Calculated properties

- reaction H2* + O* → OH* + H* on Ru/Si-terminated CsCl-type RuSi(110): harmonic transition-state theory on rev-vdW-DF2 (remark: this method missed its lab check on barriers) base-10 logarithm of the per-site forward rate constant in s⁻¹ at 200 °C and unit coverages 4.9, base-10 logarithm of the per-site forward rate constant in s⁻¹ at 300 °C and unit coverages 6.3, base-10 logarithm of the per-site forward rate constant in s⁻¹ at 400 °C and unit coverages 7.2, common logarithm of the rate constant of the back reaction in s⁻¹ per site, at 300 °C and unit coverages 5.5
- loss of one I atom from adsorbed TaI3 to the surface, forming TaI2* and I*, on Si-terminated TaSi2(10-12): harmonic transition-state theory on rev-vdW-DF2 (remark: this method missed its lab check on barriers; the surface itself rearranges) lg(k_fwd/s⁻¹) at 200 °C 11.0, lg(k_fwd/s⁻¹) at 300 °C 11.3, lg(k_fwd/s⁻¹) at 400 °C 11.5, common logarithm of the rate constant of the back reaction in s⁻¹ per site, at 300 °C and unit coverages 9.7
- reaction Ti(N(CH3)2)Cl2* → Ti(N(CH3)2)Cl* + Cl* on N/Ti-terminated TiN(100): harmonic transition-state theory on RPBE//rev-vdW-DF2 lg(k_fwd/s⁻¹) at 200 °C 2.9, lg(k_fwd/s⁻¹) at 300 °C 4.6, lg(k_fwd/s⁻¹) at 400 °C 5.9, common logarithm of the rate constant of the back reaction in s⁻¹ per site, at 300 °C and unit coverages 8.6
- elementary step CH2CHCCHCHCHC* + O* → CHCHCCHCHCHC* + OH* on Rh(111): harmonic transition-state theory on RPBE//rev-vdW-DF2 base-10 logarithm of the per-site forward rate constant in s⁻¹ at 200 °C and unit coverages -0.7, base-10 logarithm of the per-site forward rate constant in s⁻¹ at 300 °C and unit coverages 1.7, base-10 logarithm of the per-site forward rate constant in s⁻¹ at 400 °C and unit coverages 3.5, common logarithm of the rate constant of the back reaction in s⁻¹ per site, at 300 °C and unit coverages 3.7
- MoCl4* → MoCl3* + Cl* on Mo(110) precovered with 10.7 O/nm², in-plane cell area 1.12 nm²: harmonic transition-state theory on RPBE//rev-vdW-DF2 (remark: it may split as it lands; a ligand has nearly left the adsorbed molecule; the layer has a lower arrangement that the search missed; may be too fast, as any rise to the separated fragments isn't counted) lg(k_fwd/s⁻¹) at 200 °C 11.9, lg(k_fwd/s⁻¹) at 300 °C 12.0, lg(k_fwd/s⁻¹) at 400 °C 12.1
- reaction Cu(CH3C(O)CHC(CH2)O)(acac)* → Cu(acac)* + CH3C(O)CHC(CH2)O* on Al-terminated θ-CuAl2(001), acac: acetylacetonate: harmonic transition-state theory on r2SCAN+rVV10//rev-vdW-DF2 (remark: the same calculation in rev-vdW-DF2 missed its lab check on barriers; the surface itself rearranges; a bond is so stretched that an adsorbate may be little more than its pieces) lg(k_fwd/s⁻¹) at 200 °C 7.3, lg(k_fwd/s⁻¹) at 300 °C 8.3, lg(k_fwd/s⁻¹) at 400 °C 8.9
- reaction Al(Me-amd)* → Al* + Me-amd* on Ir(111), Me-amd: N,N'-dimethylacetamidinate: harmonic transition-state theory on r2SCAN+rVV10//rev-vdW-DF2 (remark: the same calculation in rev-vdW-DF2 missed its lab check on barriers) lg(k_fwd/s⁻¹) at 200 °C 1.6, lg(k_fwd/s⁻¹) at 300 °C 3.0, lg(k_fwd/s⁻¹) at 400 °C 4.1, common logarithm of the rate constant of the back reaction in s⁻¹ per site, at 300 °C and unit coverages 8.5
- loss of one H atom from adsorbed CH3OH to the surface, forming CH2OH* and H*, on Al-terminated Al3Ti(110): harmonic transition-state theory on optB88-vdW//rev-vdW-DF2 (remark: the same calculation in rev-vdW-DF2 missed its lab check on barriers) lg(k_fwd/s⁻¹) at 200 °C -4.6, lg(k_fwd/s⁻¹) at 300 °C -1.6, lg(k_fwd/s⁻¹) at 400 °C 0.4, log10 of the reactive uptake coefficient per gas-surface collision at T = 300 °C -11.8
- reaction Ru(tmm)(CO)3* + O* → Ru(CH2C(CH)CH2)(CO)3* + OH* on Ru(0001), tmm: trimethylenemethane: harmonic transition-state theory on optB88-vdW//rev-vdW-DF2 (remark: the same calculation in rev-vdW-DF2 missed its lab check on barriers) base-10 logarithm of the per-site forward rate constant in s⁻¹ at 200 °C and unit coverages -3.1, base-10 logarithm of the per-site forward rate constant in s⁻¹ at 300 °C and unit coverages -0.3, base-10 logarithm of the per-site forward rate constant in s⁻¹ at 400 °C and unit coverages 1.6
- the reaction CCCC* → CCC* + C* on Al/Co-terminated CoAl(110): harmonic transition-state theory on r2SCAN+rVV10//rev-vdW-DF2 (remark: the same calculation in rev-vdW-DF2 missed its lab check on barriers; the slab's lower magnetic state isn't used) lg(k_fwd/s⁻¹) at 200 °C -3.4, lg(k_fwd/s⁻¹) at 300 °C -0.5, lg(k_fwd/s⁻¹) at 400 °C 1.5
- splitting of adsorbed SiBr3N(CH3)2 into adsorbed SiBr2N(CH3)2 and one bromine adatom on the silicon-terminated (210) face of TiSi (axis lengths b < c < a): harmonic transition-state theory on RPBE//rev-vdW-DF2 (remark: the saddle is mainly another motion than the bond's breaking; the reactant is unbound in this method, so this means little) lg(k_fwd/s⁻¹) at 200 °C 4.8, lg(k_fwd/s⁻¹) at 300 °C 5.9, lg(k_fwd/s⁻¹) at 400 °C 6.7
- CHCHCHO(ads) → CHCHCO(ads) + H(ads) on the Cu(111) surface: harmonic transition-state theory on RPBE//rev-vdW-DF2 lg(k_fwd/s⁻¹) at 200 °C 4.6, lg(k_fwd/s⁻¹) at 300 °C 6.1, lg(k_fwd/s⁻¹) at 400 °C 7.2, common logarithm of the rate constant of the back reaction in s⁻¹ per site, at 300 °C and unit coverages 9.3